Simulation summary

Calculations on As migration by the interstitial mechanism in HfSiO4 (I41/amd) (path: the lowest for long-range travel, charge +3) with HSE06 (remark: not checked against measurements) yield a migration barrier Em of 1.49 eV.
Calculations on a defect pair of a magnesium substitutional on gallium and a calcium substitutional on gallium in wurtzite gallium(III) nitride (charge -1, spin 1/2, about Cs symmetry, nucleus: Ga with 4 N at 1.93 to 1.94 Å, 1.93 Å from the atom with the most spin, mean of 2 alike) with r2SCAN on HSE06 geometries yield an e²qQ/h for ⁶⁹Ga of 10.7 MHz and an atomic spin population (Voronoi partitioning) of -0.008 electrons.
With harmonic transition-state theory on RPBE//rev-vdW-DF2, we obtain for the decomposition of surface-bound CH2C(O)O to surface-bound CHC(O)O and hydrogen adatom on Pt(111) a log10 k_fwd (s⁻¹) at 200 °C of 9.9, a log10 k_fwd (s⁻¹) at 300 °C of 10.5, a log10 k_fwd (s⁻¹) at 400 °C of 11.0 and a common logarithm of the rate constant of the back reaction in s⁻¹ per site, at 300 °C and unit coverages of 7.2.
Calculations on gaseous Rh(O2CH)2 (name: bis(formato)rhodium) with G0W0@ωB97X-D3(BJ)//ωB97X-D3(BJ) (remark: not checked against measurements) yield a binding energy of occupied level 13 counted down from the HOMO, degenerate levels counted once of 16.1 eV, a binding energy of occupied level 14 counted down from the HOMO, degenerate levels counted once of 16.5 eV, a binding energy of occupied level 15 counted down from the HOMO, degenerate levels counted once of 16.9 eV, a binding energy of occupied level 16 counted down from the HOMO, degenerate levels counted once of 17.5 eV, a binding energy of occupied level 17 counted down from the HOMO, degenerate levels counted once of 20.7 eV and a binding energy of occupied level 18 counted down from the HOMO, degenerate levels counted once of 20.9 eV.